Calculated properties

We ran ωB97X-D3(BJ) on the transition state of the gas-phase silylation Cu(dmap)2 + SiH2Cl2 → Cu(SiHCl2)(dmap) + Hdmap (doublet path, step 2 of 2; Hdmap: 1-dimethylamino-2-propanol, dmap: 1-dimethylamino-2-propoxide) and found that its Cu-N distance (bond that the reaction breaks) is 2.04 Å, its Cu-N Mayer bond order (bond that the reaction breaks) is 0.80, its H-Si distance (bond that the reaction breaks) is 2.23 Å, its H-Si Mayer bond order (bond that the reaction breaks) is 0.34, its Cu-Si distance (bond that the reaction forms) is 3.08 Å and its Cu-Si Mayer bond order (bond that the reaction forms) is 0.18.
We ran ωB97X-D3(BJ) on an intermediate of the gas-phase ligand exchange Cu(iPr-amd) + Al(N(CH3)2)3 → Cu(N(CH3)2) + Al(N(CH3)2)2(iPr-amd) (singlet, with both the old and the new bonds; iPr-amd: N,N'-diisopropylacetamidinate) and found that its Cu-N distance (bond that the reaction breaks) is 1.99 Å, its Cu-N Mayer bond order (bond that the reaction breaks) is 0.51, its Al-N distance (bond that the reaction breaks) is 1.90 Å, its Al-N Mayer bond order (bond that the reaction breaks) is 0.71, its Cu-N distance (bond that the reaction forms) is 2.11 Å and its Cu-N Mayer bond order (bond that the reaction forms) is 0.40.